Computed values

* ordered Mn5Ge1.5Si1.5 [P-62m, no. 189]: r2SCAN+DMFT at 600 K with a fixed double counting, paramagnetic, from the conductivity under 0.5 eV DMFT plasma energy from the partial conductivity sum rule with a cutoff of 0.5 eV 3.55 eV
* DyFe2B2 [I4/mmm, no. 139]: r2SCAN+DMFT at 600 K with a fixed double counting, paramagnetic, from the conductivity under 0.5 eV DMFT plasma energy from the partial conductivity sum rule with a cutoff of 0.5 eV 4.05 eV